DFT results

Calculations on LuPtAs (P63/mmc) (r2SCAN structure) with LAK + Boltzmann transport with a constant relaxation time (remark: the same calculation in r2SCAN missed its lab check on Hall coefficients for a constant mean free path; so anisotropic that a polycrystal's value can lie far from the mean) yield a normal Hall coefficient at 295 K (low field along a, negative for n-type conduction) of -3.96 ×10⁻¹⁰ m³/C, an ordinary Hall coefficient R_0 in the low-field limit (T = 295 K, H ∥ c, negative for electrons) of 25.9 ×10⁻¹⁰ m³/C and an orientationally averaged weak-field ordinary Hall coefficient at 295 K of 5.98 ×10⁻¹⁰ m³/C.